First-principles data

Task: estimate the r²SCAN result for interstitial Cu at the 90° Shockley partial in Si [Fd-3m] (Burgers vector 1/6⟨112⟩, line along ⟨110⟩, glide plane (111), core structure: glide set, with the single-period reconstruction, one defect per 15.4 Å of line) (remark: this method missed its lab check; the clean core has a lower form, which was corrected for).
Answer: binding energy to the dislocation (positive if they attract, Fermi level 0.08 eV above the valence band) 0.43 eV and binding energy to the dislocation (positive if they attract, Fermi level 0.59 eV above the valence band) 0.69 eV